Task: estimate the HSE06 result for Ca6P2N in P21/c.
Answer: computed least direct gap 0.25 eV

Task: estimate the HSE06 result for C<sub>15</sub>H<sub>19</sub>NO in P-1, No. 2.
Answer: computed least direct gap 3.55 eV and computed band gap with spin-orbit coupling 3.36 eV

Q: What does HSE06 give for MnSc<sub>2</sub>UO<sub>8</sub> in Cmmm, No. 65?
A: The computed least direct gap is 2.97 eV and the computed band gap with spin-orbit coupling is 2.68 eV.

Q: What does r2SCAN+rVV10 give for Cs<sub>3</sub>Nb<sub>2</sub>AsSe<sub>11</sub> in Cc, No. 9?
A: The computed least direct gap is 1.52 eV.

Q: What does r2SCAN+U+rVV10 give for Rb<sub>2</sub>ZnMnCl<sub>6</sub> in Fm-3m, No. 225?
A: The computed least direct gap is 2.69 eV.

Q: What does HSE06 give for CsRb<sub>2</sub>SbSe<sub>4</sub> in I-4, No. 82?
A: The computed least direct gap is 2.66 eV, the computed band gap with spin-orbit coupling is 2.61 eV and the computed least direct gap with spin-orbit coupling is 2.61 eV.

Task: estimate the HSE06 result for RbPb2CeBr8 in P2/m.
Answer: computed least direct gap 3.85 eV

Q: What does HSE06 give for YBS3O12 in C2/c?
A: The computed least direct gap is 7.57 eV and the computed band gap with spin-orbit coupling is 7.57 eV.